compound & system & functional & remark & classical barrier for hole capture at charge state 0 (configuration-coordinate diagram) [eV] & Marcus-theory energy barrier to hole capture, initial charge 0 [eV] \\
\hline
baddeleyite-type HfO$_2$ & N substituting for O complexed with a vacant O site, on the O site with 4 Hf neighbours at a mean 2.20 Å and the O site with 3 Hf neighbours at a mean 2.08 Å, net spin 0 μB at charge +1 and 1 μB at charge 0 & hybrid DFT (HSE06) & the host also self-traps holes; such barriers missed their lab check, and real ones can be far lower & 1.97 & 1.77 \\